First-principles data

1. LaIr2Al9 (space group I41/amd), (001) surface: r²SCAN surface energy 1.1 J/m²
2. Fe2CoGa (space group F-43m), (210) surface: r²SCAN surface energy 2.1 J/m²